| Compound | Space group | System | Theory | Remark | Result | observed |
|---|---|---|---|---|---|---|
| SnO2 | I4/m | [100]–[001] shear strain: +2.25% | GW (G0W0@r²SCAN) | - | theoretical bandgap 3.85 eV | unstrained SnO2 (rutile, P42/mnm): band gap 3.62 eV (298 K) |
| C20H16Br4FeS8Se8 | P-1 | uniaxial strain ∥ [010]: -0.5% | r²SCAN+D3(BJ) | - | volume 15.7 Å3/atom | - |
| ZrNiGe4 | P4/mmm | - | MS2 | - | DOS within ~0.2 eV of E_F 0.428 states/eV per atom | - |
| C8H9BrN2O3 | P-1 | - | r²SCAN+D3(BJ) | - | theoretical bandgap 3.53 eV | - |
| BaSrSTe | R3m | - | hybrid DFT (HSE06) | - | length of lattice vector a 4.609 angstrom; lattice parameter c 22.83 angstrom; mass density 4.561 g cm⁻³; avg. NN distance r_NN 3.197 angstrom | - |
| MgAu4P2 | P4_2/mnm | - | DFT-PBEsol | - | DOS within ~0.4 eV of E_F 0.186 states/eV per atom | - |
| ZrNiGe | Pnma | - | DFT (r2SCAN) | - | volume 15.5 Å3/atom | - |
| V5W3Pd4 | I4mm | I4mm ordered phase, 50% dissimilar pairs | optB88-vdW | doubtful: it includes the strain energy of another functional's geometry | formation energy from the elements -0.05 eV/atom | - |
| CaPtSi3 | Cmmm | - | optB86b-vdW | - | DOS within ~0.2 eV of E_F 0.334 states/eV per atom | - |
| ScRh4Ga3 | R-3m | - | DFT-PBEsol | - | lowest q = 0 optical phonon frequency ν_opt (minus sign if imaginary) 114.3 1/cm | - |
| CS14 | R-3m | at 1.5 GPa | DD-r²SCANH | - | theoretical minimum vertical band gap 3.944 eV | - |
| GaAl2N3 | P3m1 | - | SevenNet-l3i5 (machine-learned potential) | - | volume 11.0 Å3/atom | - |